DFT results

compound	system	functional	mean distance to the closest neighbouring atom [Å]	distance between the outermost atomic planes [Å]	distance from bismuth to the closest atom in its first coordination shell [Å]	longest Bi–neighbour distance in the first coordination sphere [Å]	transverse in-plane strain ε_trans [%]
Bi2SeTe2	ultrathin sheet, in-plane uniaxial ε = +2%, ⊥ shortest lattice translation	DFT (PBE)	3.046	7.379	2.903	3.288	-0.508